[r²SCAN ΔSCF] InGaZnO₄ in a low-density amorphous state at 5.53 g/cm³, Ga atom (neighbours O at 1.82, 1.84, 1.84 and 1.88 Å; nearest metal In at 2.93 Å), defect-free, quenched sample 1 (remark: not checked against measurements; a learned potential made the glass): Ga 2p chemical shift in binding energy, referenced to the average of all Ga sites in the defect-free film = 0.00 eV